DFT results

r2SCAN+rVV10 run on trigonal NbHf2Se2Te4 (P3m1, No. 156), on the lattice of NbMo2Se2Te4 finished: average DOS within approximately ±0.2 eV of the Fermi level = 0.767 states/eV per atom